Calculated properties

At the WC level, La substituting for Sc (site 2 of 2) in YScO3 (R3) (1 in 8) (remark: doubtful: it includes the strain energy of another functional's geometry) shows a substitution energy of 0.2 eV. According to LDA, a Cd substitutional on Sc (CdSc) in tetragonal Ba₂ScAgO₄ (P4/mmm, No. 123) (1/4 substitution) (remark: doubtful: it includes the strain energy of another functional's geometry) has a substitution energy of 8.1 eV. At the LDA level, an Y substitutional on Ba (YBa) in cubic perovskite barium zirconate (1/8 substitution) (remark: doubtful: it includes the strain energy of another functional's geometry) shows a substitution energy of 1.2 eV. According to LAK, a Bi substitutional on Sb (BiSb) in cubic Sr₃SbBr₃ (Pm3̄m, No. 221) (1/4 substitution) (remark: doubtful: it includes the strain energy of another functional's geometry) has a substitution energy of 0.6 eV. According to r²SCAN, Zn substituting for Si in stannite Cu2HgSiTe4 (I-42m) (1 in 4) has a substitution energy of -0.3 eV. According to GAM, a S substitutional on Se (SSe) in monoclinic Cu₂HgSnSeTe₃ (Cm, No. 8) (1/4 substitution) (remark: doubtful: it includes the strain energy of another functional's geometry) has a substitution energy of 0.1 eV. At the SevenNet-l3i5 (machine-learned potential) level, Zn substituting for Mn in θ-MnN (I4/mmm) (1 in 16) shows a substitution energy of 1.5 eV. At the HSE06 level, a Ga substitutional on Sn (GaSn) in hexagonal Hf₆MnSn₂ (P6̄2m, No. 189) (1/6 substitution) (remark: doubtful) shows a substitution energy of 0.0 eV. At the HSE06 level, a Ba substitutional on La (BaLa) (12-fold site) in monoclinic La₂Sn₅ (P2/m, No. 10) (1/8 substitution) (remark: doubtful) shows a substitution energy of 1.1 eV. At the PBEsol level, Ag substituting for Cu (next to 4 Cu, 4 Mg and 4 Pd) in Mg2Pd3Cu3 (Pmmm) (1 in 12) shows a substitution energy of -0.1 eV. According to HSE06, a Cd substitutional on Ag (CdAg) (site 2 of 4) in tetragonal Ag₉Ga₂Sn (P4/mmm, No. 123) (1/18 substitution) (remark: doubtful: it includes the strain energy of another functional's geometry) has a substitution energy of -0.1 eV. According to SG4, a Hg substitutional on In (HgIn) (4-fold site) in orthorhombic MgLa₂Zn₄In₃ (C222, No. 21) (1/9 substitution) (remark: doubtful: it includes the strain energy of another functional's geometry) has a substitution energy of 0.2 eV. At the optB88-vdW level, an Y substitutional on Zr (YZr) in rhombohedral Zr₂PdAl₃ (R3̄m, No. 166) (1/8 substitution) (remark: doubtful: it includes the strain energy of another functional's geometry) shows a substitution energy of 0.1 eV. According to PBEsol, a Ni substitutional on Pt (NiPt) in hexagonal LuPtAs (P6₃/mmc, No. 194) (1/12 substitution) has a substitution energy of 0.4 eV. According to LDA, a Cd substitutional on Sb (CdSb) (3-fold site) in stibnite antimony trisulfide (Pnma, No. 62) (1/16 substitution) (remark: doubtful: it includes the strain energy of another functional's geometry) has a substitution energy of 0.3 eV. At the PBEsol level, a P substitutional on N (PN) in cubic NH₄At (P4̄3m, No. 215) (1/8 substitution) shows a substitution energy of 2.3 eV. According to LDA, a Mo substitutional on Ta (MoTa) in trigonal tantalum disilicide (TaSi₂) (P3₂12, No. 153) (1/9 substitution) (remark: doubtful: it includes the strain energy of another functional's geometry) has a substitution energy of 0.1 eV. At the LDA level, a Sb substitutional on Ge (SbGe) (site 2 of 5) in triclinic Sn₂Ge₅ (P1̄, No. 2) (1/20 substitution) (remark: doubtful) shows a substitution energy of 0.6 eV. At the r²SCAN level, a Pt substitutional on Si (PtSi) in wadsleyite (magnesium orthosilicate) (1/8 substitution) shows a substitution energy of 10.7 eV. According to HSE06, a Fe substitutional on Ga (FeGa) in orthorhombic In₃Ga₂As₃Sb₂ (F222, No. 22) (1/6 substitution) (remark: doubtful: it includes the strain energy of another functional's geometry) has a substitution energy of 1.3 eV. At the r2SCAN+SOC level, a Hg substitutional on Al (HgAl) in cubic Ir₇Al (Fm3̄m, No. 225) (1/4 substitution) shows a substitution energy of 3.6 eV. At the vdW-DF-cx level, a Sn substitutional on Nb (SnNb) (site 2 of 5) in trigonal TiNb₅Al₂C₄ (P3m1, No. 156) (1/20 substitution) (remark: doubtful: it includes the strain energy of another functional's geometry) shows a substitution energy of 4.0 eV. According to WC, Sr substituting for In (4-fold site) in InTe (I4/mcm) (1 in 16) (remark: doubtful: it includes the strain energy of another functional's geometry) has a substitution energy of -2.0 eV. At the HSE06 level, a Mn substitutional on Ti (MnTi) (5-fold site) in tetragonal Ti₂Ge (P4/nmm, No. 129) (1/16 substitution) (remark: doubtful: the cells may be in different spin or electronic states, so their differences needn't come from the stated change) shows a substitution energy of 0.2 eV. According to PBEsol, Al substituting for Ni in NiHfP2 (P4/nmm) (1 in 8) (remark: doubtful) has a substitution energy of 0.9 eV. According to rev-vdW-DF2, a Cl substitutional on Se (ClSe) (site 6 of 7) in trigonal Ti₂Pt₂SSe₇ (P3m1, No. 156) (1/21 substitution) (remark: doubtful: it includes the strain energy of another functional's geometry) has a substitution energy of -0.9 eV. According to r²SCAN, a Na substitutional on La (NaLa) in orthorhombic La₂Cu₂O₅ (Pbam, No. 55) (1/8 substitution) (remark: doubtful) has a substitution energy of 5.0 eV. At the OFR2 level, a W substitutional on vanadium (W(V)) (site 2 of 4) in monoclinic HfTa₃V₄C₈ (Pm, No. 6) (1/8 substitution) (remark: doubtful: it includes the strain energy of another functional's geometry) shows a substitution energy of 1.2 eV. At the PBEsol level, an Ag substitutional on Au (AgAu) in rhombohedral Co₂AuSi₄ (R3̄m, No. 166) (1/4 substitution) shows a substitution energy of 0.6 eV. According to HSE06, Cu substituting for Mg (10-fold site) in SrMg5Zn2 (Immm) (1 in 15) has a substitution energy of 0.2 eV. According to MACE-MPA-0 (machine-learned potential), a Ti substitutional on Al (TiAl) (site 9 of 9) in triclinic InAl₉Sb₁₀ (P1, No. 1) (1/18 substitution) has a substitution energy of 1.1 eV. At the HSE06 level, a Pt substitutional on Ir (PtIr) in rhombohedral Ru₄Ir (R3̄m, No. 166) (1/7 substitution) (remark: doubtful: it includes the strain energy of another functional's geometry) shows a substitution energy of 0.1 eV.